| Compound | Space group | Case | Theory | Remark | Isotropic ²⁷Al hyperfine coupling a [MHz] | Axial ²⁷Al hyperfine coupling b (A∥ = a + 2b) [MHz] |
|---|---|---|---|---|---|---|
| sapphire (Al2O3) | - | Os atom occupying an Al lattice site, charge 0, spin 1/2, about C3 symmetry, nucleus: Al with 6 O at 1.85 to 1.97 Å, 2.81 Å from the atom with the most spin, mean of 3 alike | r2SCAN on HSE06 geometries | the isotropic part lacks core polarization | 5.28 | 0.69 |
| wurtzite AlN | P63mc | Y on Al's site next to a vacancy of N, charge -2, spin 1/2, about Cs symmetry, nucleus: Al with 4 N at 1.86 to 1.90 Å, 5.3 Å from the atom with the most spin, mean of 2 alike | HSE | the isotropic part lacks core polarization | 36.1 | 2.13 |